Computed values

When a (112̄0)-oriented surface of MgHgZnTe₃ (P3m1) (film 4.5 angstroms in thickness) is calculated with DFT-r2SCAN, the surface energy is 0.22 J/m².